Calculated properties

## cubic Pb2ScTaO6 in Fm-3m
DFT (r2SCAN) results
ΔHf: -2.57 eV atom⁻¹

## BaPt₄GaGe in Cmmm, no. 65
r²SCAN+rVV10 results
ΔHf: -0.68 eV atom⁻¹

## BaLaCuS₃ in Pnma, no. 62
r²SCAN+rVV10 results
ΔHf: -2.02 eV atom⁻¹

## Ba₂₄MnSn₇O₄₀ in I-4, no. 82
DFT (r2SCAN) results
ΔHf: -2.57 eV atom⁻¹

## Th5NiBi3 in P63/mcm
DFT (r2SCAN) results
ΔHf: -0.63 eV atom⁻¹

## Zr₆₃Os in Im-3m, no. 229
DFT (r2SCAN) results
ΔHf: 0.08 eV atom⁻¹

## GeBr2F2 in C2/c
r²SCAN+rVV10 results
ΔHf: -1.60 eV atom⁻¹

## Ta₁₆H in P-4m2, no. 115, spin-restricted
DFT (r2SCAN) results
ΔHf: -0.03 eV atom⁻¹

## Zr2ZnAs in Amm2
DFT (r2SCAN) results
ΔHf: -0.84 eV atom⁻¹

## PrPd₂Al in Pnma, no. 62
DFT (r2SCAN) results
ΔHf: -0.89 eV atom⁻¹

## NaCl-type ZrSe
DFT (r2SCAN) results
ΔHf: -1.17 eV atom⁻¹

## Ag8Cu8Hg8Ge7VS32 in I-4
DFT (r2SCAN) results
ΔHf: -0.36 eV atom⁻¹

## Zr₂ZnN in Cmcm, no. 63
DFT (r2SCAN) results
ΔHf: -1.15 eV atom⁻¹

## Ba2FeZr3F20 in P1
DFT (r2SCAN) results
ΔHf: -3.74 eV atom⁻¹

## Bi₂TeO₆ in Cmce, no. 64
DFT (r2SCAN) results
ΔHf: -1.25 eV atom⁻¹

## CsYZnSe3 in Cmcm
r²SCAN+rVV10 results
ΔHf: -1.67 eV atom⁻¹

## Mg₃₂MoPt₁₆Sn₁₅ in P1, no. 1
DFT (r2SCAN) results
ΔHf: -0.57 eV atom⁻¹

## orthorhombic ZnGeN₂, spin-restricted
DFT (r2SCAN) results
ΔHf: -0.34 eV atom⁻¹

## L12 Ni₃Ga
OFR2 results
ΔHf: -0.29 eV atom⁻¹

## Tl₂SnCl₄F₂ in C2/m, no. 12
HSE06+D3 results
ΔHf: -1.61 eV atom⁻¹

## LaMg3Rh in P21/m
DFT (r2SCAN) results
ΔHf: -0.37 eV atom⁻¹

## Al₂SiSe in I-42d, no. 122
r²SCANh results
ΔHf: -0.39 eV atom⁻¹

## SrGa3Ge in I4mm
r²SCAN+rVV10 results
ΔHf: -0.42 eV atom⁻¹

## Al(CH₄ON₂)(CH₄PO₃N₂)(CH₅PO₃N₂)₂(OH)₂ in P1, no. 1
HSE06+D3 results
ΔHf: -0.97 eV atom⁻¹